Relaxed structures from a DFT study of the gas-phase ligand exchange Hf(N(CH3)2)3Cp + AlCl3 → Hf(N(CH3)2)3Cl + AlCpCl2

They can include metastable forms and fragments. Learned potentials proposed many of the starting structures.

The reactants' complex (1 Al, 11 C, 3 Cl, 23 H, 1 Hf and 3 N atoms, singlet), relaxed in ωB97X-D3(BJ):
42
pbc="F F F"
Hf -0.487 -0.004 0.17
C 2.29 -0.773 0.874
H 3.199 -0.911 1.48
H 1.777 -1.749 0.831
H 2.576 -0.481 -0.145
N 1.395 0.252 1.466
C 2.045 1.572 1.382
H 1.408 2.336 1.843
H 2.23 1.841 0.33
H 3.012 1.569 1.915
C 1.218 -0.54 -2.343
H 1.048 -1.54 -1.922
H 0.801 -0.526 -3.369
H 2.312 -0.392 -2.441
N 0.613 0.494 -1.512
C 0.905 1.786 -2.105
H 0.463 1.88 -3.118
H 0.529 2.617 -1.496
H 1.997 1.937 -2.221
C -0.911 -3.211 -0.09
H -0.437 -3.851 -0.86
H -1.902 -3.652 0.136
H -0.303 -3.28 0.82
N -1.018 -1.844 -0.559
C -1.711 -1.8 -1.839
H -2.754 -2.162 -1.753
H -1.202 -2.427 -2.596
H -1.74 -0.775 -2.243
C -1.937 1.84 -0.672
H -1.854 2.097 -1.727
C -1.205 2.42 0.395
H -0.459 3.209 0.309
C -1.611 1.797 1.599
H -1.234 2.013 2.596
C -2.608 0.841 1.278
H -3.112 0.184 1.985
C -2.81 0.865 -0.121
H -3.506 0.236 -0.676
Al 0.939 -0.277 3.225
Cl 0.455 1.367 4.466
Cl 2.392 -1.533 4.107
Cl -0.801 -1.427 2.6
